- CaAu2Sn2 (space group C2/m, #12): optB88-vdW density of states within about 0.4 eV of the Fermi level 0.368 states/eV per atom
- MnCu2Ag2ZnAl2 (space group P4mm), 1 + 1 superlattice: GGA-PBEsol net moment 0.44 μB per atom
- HfTaW2Si2 (space group Fmm2, #42): r²SCAN density of states within about 0.4 eV of the Fermi level 0.623 states/eV per atom
- InCrFBrCl (space group Pmmm, #47), 1:1 superlattice: GGA-PBEsol density of states within about 0.4 eV of the Fermi level 0.173 states/eV per atom, spin polarisation near the Fermi level 98.38 %, shear modulus (Hill average) 21.67 GPa, Young's modulus (Hill average) 56.81 GPa, largest spin moment on one atom 3.427 μB, Poisson's ratio (Hill average) 0.311
- Mg2YSiGe (space group Cmme, #67), 2:2 superlattice: PET-OMat-S (machine-learned potential) energy of formation -0.41 eV per atom
- Zr4CuP (space group P4/mcc, #124): optB86b-vdW density of states within about 0.4 eV of the Fermi level 0.929 states/eV per atom
- CaSn2S3 (space group P-3m1): mBJ hole mass (harmonic mean over directions) 0.243 m_e
- hexagonal divanadium nitride: r²SCAN+rVV10 density of states within about 0.4 eV of the Fermi level 0.568 states/eV per atom
- rhodium monosilicide (RhSi) (space group Pnma, #62): PET-OMat-S (machine-learned potential) energy of formation -0.81 eV per atom [experiment: RhSi (P213): formation enthalpy = -122.17 kJ/mol]
- InGaBiAs (space group Pmm2, #25), 1:1 superlattice: GGA-PBEsol transverse speed of sound in a polycrystal 1.760 km/s, elastic Debye temperature 189.1 K
- FeCoRuGe (space group R-3m), 2 + 2 superlattice: PBEsol+DMFT largest lasting moment of a d shell in the paramagnet 2.704 μB, largest instantaneous moment of a d shell 2.884 μB
- hexagonal gadolinium sesquioxide (space group P-3m1, #164): GGA-PBEsol energy of formation -3.56 eV per atom [experiment: Gd2O3 (phase not stated): formation enthalpy = -1816 kJ/mol (from heat of combustion of Gd metal, per Gd atom)]